Formula	System	Method	Remark	Result
low-cristobalite SiO2(101) with 4.9 single silanol groups per square nanometre	reaction O-Hf(C5H5)(NMe2)2* + H2 → O-HfH(C5H5)(NMe2)* + HNMe2 (co-reactant's ligand exchange; following O-H* + HfCp(NMe2)3 → O-Hf(C5H5)(NMe2)2* + HNMe2; the grafted Hf is bonded to one O of the surface), in-plane supercell area 1.63 nm²	RPBE//r2SCAN+rVV10	not checked against measurements	precursor-state adsorption energy before reaction (negative = bound) 0.05 eV
Si(100)-(2×1) slab fully H-capped at the dimers, one H per dimer atom	etch step (*Si)2(*SiH)SiH + MeOH(g) → (*Si)2(*SiH)Si(OCH3) + H2(g) (MeOH replacing H), 1.18 nm² slab cell	rev-vdW-DF2//r2SCAN+rVV10	not checked against measurements	adsorption energy of the unreacted molecule (negative = exothermic) -0.26 eV; reaction energy from the separated reactants to the separated products -0.75 eV; energy of the adsorbed products relative to the separated reactants, before desorption -0.81 eV; product desorption energy 0.06 eV